Simulation summary

Within r²SCAN+rVV10, AgErTe2 (P3m1, trigonal) is found to have a D_calc of 7.16 g/cm3 and a formation energy ΔEcp relative to the most competing phases of 35 meV/atom. Experimentally, it has a density of 7.8 g/cm³ (trigonal, CuScS2 type, single crystal, X-ray).
Ag2Mg2Li (Cmcm, orthorhombic) was studied in DFT-r2SCAN, where its signed spin polarisation of the current (majority +, minority −) equals 0.00 %, its minimum directional plasma frequency equals 6.76 eV, its maximum plasma frequency over all directions equals 7.48 eV, its resistivity scaling figure of merit ρ0 × λ equals 10.5 10⁻¹⁶ Ω m², its ρ0λ along the optimal transport axis equals 9.6 10⁻¹⁶ Ω m² and its ρλ along the worst axis equals 12.0 10⁻¹⁶ Ω m².
Within DFT-r2SCAN, Ruddlesden–Popper Rh2Sr3O7 is found to have a calculated band gap of 0.00 eV.
barium trisulfide (P-421m, tetragonal) was studied in r²SCAN+rVV10, where its D_calc equals 3.94 g/cm3, its formation energy ΔEcp relative to the most competing phases equals -53 meV/atom and its cohesive energy (E_coh) equals 4.17 eV atom⁻¹. In experiments on it, the density is 3.94 g/cm³ (single crystal, X-ray density, X-ray diffraction).
Within DFT-HSE06, Sr2Sb2O7 (Imma) is found to have an electronic contribution to the dielectric constant of 3.51, a lowest optical phonon frequency at Γ of 57 cm-1 and a maximum phonon frequency ω_max at Γ (with NAC) of 793 cm-1.
MgCu2SiSe4 (Pmn21, orthorhombic) was studied in DFT-r2SCAN, where its lattice thermal conductivity along the c axis at 300 K (BTE, r2SCAN) equals 3.73 W m⁻¹ K⁻¹.
Within r²SCAN+rVV10, Sn4Li3Se8 (R-3m, rhombohedral) is found to have a signed spin polarisation of the current (majority +, minority −) of 0.00 %, an rms electron velocity at the Fermi level of 5.53 10⁵ m/s, a minimum directional plasma frequency of 2.82 eV, a resistivity scaling figure of merit ρ0 × λ of 27.6 10⁻¹⁶ Ω m², a ρ0λ along the optimal transport axis of 25.4 10⁻¹⁶ Ω m² and a ρλ along the worst axis of 33.3 10⁻¹⁶ Ω m².
Within DFT-r2SCAN, ZnCa4Se5(11-23) (R3m, rhombohedral) is found to have an E_surf of 0.46 J/m2.
Within DFT-r2SCAN, Ta2VC3 (P-3m1) is found to have a volume of 10.5 A^3/atom.
magnesium aluminium oxide spinel (Fd-3m, cubic) was studied in DFT-r2SCAN, where its calculated band gap equals 6.22 eV.
Within rev-vdW-DF2, CuS2Br6 (P-1) is found to have an inter-chain binding energy per unit length of 244 meV/Å.
Within HSE06+D3, InScTe3 (Cmc21, orthorhombic) is found to have a κL along a at 300 K (HSE06, BTE) of 3.98 W m⁻¹ K⁻¹, a phononic thermal conductivity κph parallel to the crystallographic b axis at 300 K from the BTE at the HSE06 level of 0.89 W m⁻¹ K⁻¹, a HSE06 lattice thermal conductivity κ_lat in the c direction at 300 K from the phonon Boltzmann equation of 2.63 W m⁻¹ K⁻¹, a four-phonon scattering fraction for heat-carrying phonons at 300 K (BTE, HSE06) of 10.9 %, a maximum directional lattice thermal conductivity κ_lat at T = 300 K (BTE with HSE06 force constants) of 3.98 W m⁻¹ K⁻¹ and a Λ at κ_cum/κL = 0.5 (HSE06 phonon BTE, 300 K) of 42.7 nm.
gallium monophosphide was studied in r²SCANh, where its ε(0) equals 10.9. Measurements on it find a static permittivity of 11.1 (zincblende, 298 K).
SnW3 (Pm-3n, cubic) was studied in DFT-r2SCAN, where its bulk modulus K equals 260 GPa.
CdAlSbTe (R3m) was studied in GLLB-SC, where its calculated difference between the direct and fundamental band gaps (GLLB-SC) equals 0.00 eV.
Within r²SCAN+rVV10, harmonic, Ag2CdGeS4 (I-4) (element: Ge) is found to have an RMS displacement of Ge along one axis at 298 K (r2SCAN+rVV10) of 0.1074 angstrom.